DFT results

gaseous SnF4(py)⁺, doublet, in loosely held pieces, cation of: tetrafluoro(pyridine)tin / ωB97X-D3(BJ) / closest Sn-F distance: 1.865 Å / interatomic distance d(Sn-N): 3.758 Å
gaseous SnF4(NH2Me) / PBE0-D3(BJ) / minimum Sn-F distance from the central atom to a ligand: 1.896 Å / r_max(Sn–F), central atom to ligand: 1.913 Å / Sn-N bond length (central atom to ligand): 2.246 Å / q_IAO of the central Sn: 2.12 e / Bader partial charge on the Sn centre: 2.70 e
gaseous SnF4(PH3), name: tetrafluoro(phosphine)tin / ωB97X-D3(BJ) / minimum center–ligand bond length r(Sn–F): 1.893 Å / center-to-ligand d_max(Sn–F): 1.911 Å / interatomic distance d(Sn-P): 2.656 Å / minimum F-Sn-F angle: 99 ° / widest angle at tin between two Sn–F bonds: 118 ° / narrowest F–Sn–P angle: 81 °
gaseous SnF4(C2H4)⁻, doublet, anion of: (ethylene)tetrafluorotin / ωB97X-D3(BJ) / minimum center–ligand bond length r(Sn–F): 1.937 Å / center-to-ligand d_max(Sn–F): 1.989 Å / minimum center–ligand bond length r(Sn–C): 2.173 Å / center-to-ligand d_max(Sn–C): 2.967 Å / smallest C2H4-Sn-F angle: 90 degrees / largest C2H4-Sn-F angle: 140 degrees
gaseous SnF4(OH2) / PBE0-D3(BJ) / minimum Sn-F distance from the central atom to a ligand: 1.892 Å / r_max(Sn–F), central atom to ligand: 1.905 Å / Sn-O bond length (central atom to ligand): 2.278 Å / q_IAO of the central Sn: 2.18 e / Bader partial charge on the Sn centre: 2.74 e